Within r2SCAN ΔSCF on r2SCAN+rVV10 geometries, a surface Ta atom (bonded to 5 N, and to N of the adsorbate; 0.6 Å below the adsorbate-free surface's top heavy atom; one of 3 alike) beside reacted Sn(NMe2)4 (split into C6H18N3Sn (on Ta) and C2H6N (on Ta)) on bare, distorted (100) surface of cubic TaN (0.65 nm⁻² coverage) (remark: its lab check passed, but had no case like this; the thin slab distorts; the surface is metastable, as it has a lower form; the slab is probably too thin, so it may be 0.4 eV off; other products may be lower) is found to have a Ta 4f7/2 core-level shift with respect to the substrate line of 0.00 eV, an initial-state contribution to the Ta 4f7/2 core-level shift relative to the substrate peak of -0.06 eV and a Ta 4f7/2 final-state shift vs. the substrate line of 0.06 eV.
Within DD-PBE0 on HSE06 geometries, an Au–Fe defect pair (Au_Si–Fe_i) in c-silicon (charge -1, spin 2, about Cs symmetry, nucleus: Si with 3 Si at 2.34 to 2.39 Å, 1 Au at 2.44 Å and 1 Fe at 2.63 Å, 2.63 Å from the atom with the most spin, mean of 2 alike) (remark: the ground state is unsure) is found to have a Voronoi spin population of the atom of 0.148 electrons.
An Al atom (bonded to O and 2 C, and to F of the surface) of intact adsorbed AlMe2(OiPr) on β-Si3N4(0001) surface with 6.0 F and 6.0 NH per nm² (0.67 nm⁻² coverage) was studied in r2SCAN+rVV10 (remark: at best metastable, as a reacted form is lower), where its Al-O bond distance equals 1.74 angstrom, its shortest Al-C bond distance equals 1.95 angstrom, its distance from Al to its farthest bonded C neighbor equals 1.96 angstrom, its length of the Al-F bond to the substrate equals 1.98 angstrom and its perpendicular height above the outermost heavy atom of the adsorbate-free substrate equals 1.9 angstrom.
the reaction Al(N(CH3)2)3* → Al(N(CH3)2)2* + N(CH3)2* on Al-terminated RuAl(100) precovered with 5.0 Cl per nm² (1.61 nm² cell) was studied in rev-vdW-DF2 (remark: the layer rearranges into a higher form than its reference, and a lower one may exist), where its Al-N bond length in the transition state (breaking bond) equals 2.83 angstrom, its abs(ν_imag) at the TS, rigid slab equals 159 cm⁻¹, its net atomic Bader charges summed over the adsorbate in the transition state equals -0.29 e and its ZPVE correction to the forward barrier height equals -0.04 eV.